Calculated properties

According to SCAN, a neutral Zr-on-Hf antisite (site 2 of 2) in Hf4ZrC5 (R-3m) (30-atom cell) has a near-Fermi-level density of states (DOS, window half-width ≈ 0.4 eV) of 0.129 states/eV per atom.
According to optB88-vdW, Ti substituting for V in Sc2VN3 (P-3m1) (1 in 4) has a near-Fermi-level density of states (DOS, window half-width ≈ 0.4 eV) of 0.319 states/eV per atom.
At the r²SCAN level, Pt₃PdGe₂Si₂ (Pm) shows a near-Fermi-level density of states (DOS, window half-width ≈ 0.4 eV) of 0.246 states/eV per atom.
According to r²SCAN, Nb substituting for W in IrWO5 (Amm2) (1 in 4) has a near-Fermi-level density of states (DOS, window half-width ≈ 0.4 eV) of 0.240 states/eV per atom.
At the r²SCAN level, Sb_S in PdPtSTe (R3m) (1/7 substitution) shows a near-Fermi-level density of states (DOS, window half-width ≈ 0.4 eV) of 0.473 states/eV per atom.
According to PBEsol, Pt_Ni (next to 8 Ni and 4 Si) in Ni₆GaSi (P4/mmm) (x_Pt = 16.7%) (remark: doubtful) has a near-Fermi-level density of states (DOS, window half-width ≈ 0.4 eV) of 0.707 states/eV per atom.
According to WC, Fe₃InC (Pm3̄m) has a near-Fermi-level density of states (DOS, window half-width ≈ 0.4 eV) of 1.002 states/eV per atom, a spin polarisation of the electronic states near the Fermi level of -39.20 % and a highest spin moment of any atom of 1.119 μB.
At the PBEsol level, Al_Ge in TiSi2-type titanium digermanide (1/24 substitution) shows a near-Fermi-level density of states (DOS, window half-width ≈ 0.4 eV) of 0.398 states/eV per atom.
At the PBEsol level, neutral Hᵢ in L12 Ni₃Fe (Pm3̄m) (32-atom supercell) shows a near-Fermi-level density of states (DOS, window half-width ≈ 0.4 eV) of 0.860 states/eV per atom, a spin polarisation of the electronic states near the Fermi level of -57.98 %, a net magnetic moment of the simulation cell (spin only) of 36.84 μB and a highest spin moment of any atom of 2.846 μB.
At the RPBE+D3 level, N_O (site 2 of 4) in CdSn₅O₆ (Pmm2) (x_N = 16.7%) (remark: doubtful: the average over energy may be far from the value at the Fermi level itself, and can even change the other way) shows a near-Fermi-level density of states (DOS, window half-width ≈ 0.4 eV) of 0.155 states/eV per atom.
At the PBEsol level, Pd₂GeSi (Pmc2₁) shows a near-Fermi-level density of states (DOS, window half-width ≈ 0.4 eV) of 0.293 states/eV per atom.
According to r2SCAN+rVV10, Sn14GeC (F-43m) has a near-Fermi-level density of states (DOS, window half-width ≈ 0.4 eV) of 0.209 states/eV per atom and a mixing energy relative to Sn₇Ge and Sn₇C in the P4̄3m structure of 13.03 meV atom⁻¹.
According to PBE, neutral W_Nb in WNb₂ (P3̄m1) (+1% equibiaxial strain in (0001) ∥ cubic {111}, supercell size: 27 atoms) has a near-Fermi-level density of states (DOS, window half-width ≈ 0.4 eV) of 0.874 states/eV per atom.
At the LAK level, Hf_Ta (site 2 of 2) in Ta₄NbC₅ (R3̄m) (x_Hf = 8.33%) shows a near-Fermi-level density of states (DOS, window half-width ≈ 0.4 eV) of 0.285 states/eV per atom.
At the r²SCAN level, Ge substituting for P in In2Al2PSb3 (R3m) (1 in 4) shows a near-Fermi-level density of states (DOS, window half-width ≈ 0.4 eV) of 0.146 states/eV per atom.
At the PBEsol level, PtPdTe₄ (P2/m) shows a near-Fermi-level density of states (DOS, window half-width ≈ 0.4 eV) of 0.429 states/eV per atom.
According to r²SCAN, As_Ge in Y₄Ge₃ (I4̄3d) (x_As = 16.7%) has a near-Fermi-level density of states (DOS, window half-width ≈ 0.4 eV) of 0.601 states/eV per atom.
According to PBE, aluminum (I4/mmm) has a near-Fermi-level density of states (DOS, window half-width ≈ 0.4 eV) of 0.400 states/eV per atom.
According to r²SCAN, LaCo₂Ge₂ (I4/mmm) has a near-Fermi-level density of states (DOS, window half-width ≈ 0.4 eV) of 0.741 states/eV per atom.
According to r2SCAN+SOC, Zn_Al (next to 3 Al, 3 Cu, 3 Ni and 1 Pt) in PtNiCuAl₃ (R3m) (1/12 substitution) has a near-Fermi-level density of states (DOS, window half-width ≈ 0.4 eV) of 0.490 states/eV per atom.
According to PBEsol, Zn_Co (6-fold site) in CaCu5-type YCo₅ (x_Zn = 10%) has a near-Fermi-level density of states (DOS, window half-width ≈ 0.4 eV) of 1.315 states/eV per atom, a spin polarisation of the electronic states near the Fermi level of -59.67 %, a net magnetic moment of the simulation cell (spin only) of 11.51 μB and a highest spin moment of any atom of 1.447 μB.
According to PBEsol, neutral V_Al (site 3 of 4) in Ti₃Al₅ (Pmmm) (32-atom supercell) has a near-Fermi-level density of states (DOS, window half-width ≈ 0.4 eV) of 0.656 states/eV per atom.
At the PBE level, Nb4C3N (Pm-3m) shows a near-Fermi-level density of states (DOS, window half-width ≈ 0.4 eV) of 0.404 states/eV per atom.
At the PBEsol level, MoReS₂Te₂ (Imm2) shows a near-Fermi-level density of states (DOS, window half-width ≈ 0.4 eV) of 0.399 states/eV per atom.